* InAlSbAs [P3m1], Cd substituting for In (next to 3 As and 1 Sb), 1 in 9: r2SCAN+rVV10 (remark: doubtful: it includes the strain energy of another functional's geometry) energy of substitution 0.24 eV
* SnPtTe4 [P2/m], In substituting for Sn, 1 in 4: optB88-vdW (remark: doubtful: it includes the strain energy of another functional's geometry) energy of substitution -0.35 eV
* BiRuO3 [R3c, no. 161], Sn on the Bi site (Sn_Bi), 1 in every 6 substituted: revTPSS (remark: doubtful: it includes the strain energy of another functional's geometry) energy of substitution -0.45 eV
* Cu2ZnSnS4 [I-4], In substituting for Sn, 1 in 4: PBE (remark: doubtful: it includes the strain energy of another functional's geometry) energy of substitution -0.53 eV
* ZrSnSSe3 [Cm, no. 8], Nb on the Zr site (Nb_Zr) (site 2 of 2), 1 in every 6 substituted: PBE+D3(BJ) energy of substitution 1.94 eV
* ordered Mg0.4Zn0.6O [R3m, no. 160], F on the O site (F_O) (site 4 of 5), 1 in every 15 substituted: PW91 (remark: doubtful: it includes the strain energy of another functional's geometry) energy of substitution 0.07 eV
* ordered Al0.25Ga0.75N [P-43m, no. 215], B on the Al site (B_Al), 1 in every 4 substituted: PBEsol energy of substitution 1.79 eV
* AlB2-type YB2, C on the B site (C_B), 1 in every 16 substituted: PBEsol (remark: doubtful) energy of substitution 0.47 eV